Calculated properties

According to r2SCAN meta-GGA, Ge19P4Br4 (P-43n) has a shear modulus of 58.3 GPa, a Young's modulus of 139 GPa, a Poisson ratio of 0.19, a density of 5.30 g/cm³, a hydrostatic bulk modulus of 75.9 GPa and a universal anisotropy index of 0.02.
At the r2SCAN meta-GGA level, Zr₄ON₃ (Cmmm) shows a shear modulus of 129 GPa, a Young's modulus of 328 GPa, a Poisson ratio of 0.27, a density of 7.25 g/cm³, a hydrostatic bulk modulus of 240 GPa and a universal anisotropy index of 0.57.
According to r2SCAN meta-GGA, Zr₂InGa (P4/mmm) has a shear modulus of 55.0 GPa, a Young's modulus of 141 GPa, a Poisson ratio of 0.28, a density of 7.51 g/cm³, a hydrostatic bulk modulus of 106 GPa and a universal anisotropy index of 0.99.
At the r2SCAN meta-GGA level, ScHfCo₂ (P4/mmm) shows a shear modulus of 79.8 GPa, a Young's modulus of 198 GPa, a Poisson ratio of 0.24, a density of 9.02 g/cm³, a hydrostatic bulk modulus of 128 GPa and a universal anisotropy index of 0.03.
According to r2SCAN+rVV10, Ba3Sr3As4P2 (P-62m) has a shear modulus of 23.0 GPa, a Young's modulus of 58.4 GPa, a Poisson ratio of 0.27, a density of 4.44 g/cm³, a hydrostatic bulk modulus of 42.4 GPa and a universal anisotropy index of 0.16.
According to r2SCAN meta-GGA, Er₄Ni₁₃C₄ (Cmmm) has a shear modulus of 72.9 GPa, a Young's modulus of 192 GPa, a Poisson ratio of 0.32, a density of 9.40 g/cm³, a hydrostatic bulk modulus of 177 GPa and a universal anisotropy index of 0.20.
At the r2SCAN meta-GGA level, Mg₂TaNbN₄ (P2/m) shows a shear modulus of 160 GPa, a Young's modulus of 390 GPa, a Poisson ratio of 0.22, a density of 7.55 g/cm³, a hydrostatic bulk modulus of 230 GPa and a universal anisotropy index of 0.15.
According to r2SCAN meta-GGA, CuRhSnS4 (Imma) has a shear modulus of 48.3 GPa, a Young's modulus of 124 GPa, a Poisson ratio of 0.28, a density of 5.25 g/cm³, a hydrostatic bulk modulus of 95.9 GPa and a universal anisotropy index of 0.15.